With DFT (r2SCAN), we obtain for BaMg3Ge8O20 in Pm, #6 a mean distance from the Ba site to its 8 nearest neighbours of 2.595 Å. Calculations on the barium zirconium bismuth oxide Ba2ZrBiO6 in P2_1/c, #14 with DFT (PBEsol) yield a mean distance from the Ba site to its 8 nearest neighbours of 2.888 Å.